Si(100)-(2×1) surface made up of H–Si–Si–OH dimers with all OH groups on one side of the row, gain peak (mostly the antisymmetric deformation of CH3 bonded to C) in the infrared difference spectrum (after less before, reacting groups only, field normal to the surface, 20 cm-1 line width) of the step O-H* + Hf(NEtMe)4 → O-Hf(NEtMe)3* + HNEtMe, A_cell = 1.2 nm² / r2SCAN+rVV10 (remark: the product may have lower forms) / harmonic vibrational frequency 1477 1/cm